{"formula": "InCdSbS", "sg": "R3m", "case": "(11-20) surface, 6.6 Å thick", "xc": "TM", "VBM depth below vacuum [eV]": 5.15}
{"formula": "scheelite SrWO4", "sg": "I41/a", "case": "(101) surface, 9.8 Å film", "xc": "HLE16", "VBM depth below vacuum [eV]": 7.41}
{"formula": "Ag2GeS3", "sg": "Imm2", "case": "(100) surface, 5.7 Å film", "xc": "HSE06 hybrid DFT", "VBM depth below vacuum [eV]": 6.03}
{"formula": "SnGeO4", "sg": "Pmmm", "case": "(100) surface, 7.6 Å thick", "xc": "r2SCAN meta-GGA", "VBM depth below vacuum [eV]": 6.81}
{"formula": "LaHCl2", "sg": "R3m", "case": "atomically thin sheet, 1L", "xc": "r2SCAN+D3(BJ)-ATM+SOC", "VBM depth below vacuum [eV]": 7.92}
{"formula": "Sn5SSe4", "sg": "I4/mmm", "case": "(110) surface, 11.8 Å thick", "xc": "r2SCAN meta-GGA", "VBM depth below vacuum [eV]": 4.30}
{"formula": "wolframite-type indium vanadate", "case": "(001) surface, 9.8 Å thick", "xc": "PBEsol+U", "VBM depth below vacuum [eV]": 6.70}
{"formula": "VNa2KSe4", "case": "(100) surface slab, ≈11-Å-thick layer with the outermost Se substituted by Te, indices in the ordered crystal's lattice basis", "xc": "DFT-LDA", "VBM depth below vacuum [eV]": 5.46}
{"formula": "ZrF4 (zirconium fluoride)", "sg": "Ccce", "case": "atomically thin sheet, 1L", "xc": "HSE06+D3", "VBM depth below vacuum [eV]": 11.54}
{"formula": "Pt2SSe3", "case": "atomically thin sheet", "xc": "HSE06 hybrid DFT", "VBM depth below vacuum [eV]": 6.31}
{"formula": "Al3PAs2", "sg": "I-4m2", "case": "(100) surface, 6.0 Å thick", "xc": "TASK", "VBM depth below vacuum [eV]": 5.70}
{"formula": "PbTlBr3", "sg": "Cmcm", "case": "(110) surface, 12.4 Å thick", "xc": "DFT-LDA", "VBM depth below vacuum [eV]": 6.49}